Computed values

substitutional silicon (Si_Zn) with additional hydrogen near the a-HfO2/a-InGaZn4O7 heterointerface, 2.3 Å deep in a-InGaZn4O7, measured from interface 1 / r2SCAN (remark: one site in one model; shallow levels aren't counted) / most stable charge state over the full EF range of the a-InGaZn4O7 bandgap 3 e
O vacancy with 2 added F atoms near the amorphous Al2O3/amorphous InGaZn4O7 interface, 1.9 Å deep in a-Al2O3, measured from interface 1 / r2SCAN (remark: one site in one model; shallow levels aren't counted) / most stable charge state over the full EF range of the a-InGaZn4O7 bandgap 0.00 e